a-InGaO (In:Ga = 2:1), In atom (bonded to 7 O; to 6 O without the defect; 3.53 Å from the defect) at an O vacancy holding one H (charge +1; as H on metal; the missing O was bonded to 1 In and 2 Ga; nearest metals In at 1.6 Å, Ga at 1.9 Å, Ga at 3.2 Å, In at 3.2 Å and Ga at 3.3 Å)
functional: HSE06 on r2SCAN geometries
remark: such values missed their lab check, which had only other elements; a learned potential made the glass; includes a lasting rearrangement of the glass
C_Q(¹¹⁵In): 135 MHz